Computed values

tetragonal CuGa2PS2 in No. 119 was studied in DFT (r2SCAN), where its volume per atom equals 19 A^3/atom.

Within PET-OMat-S (machine-learned potential), rhombohedral CaCu4In2Sn in No. 166 is found to have a volume per atom of 20 A^3/atom.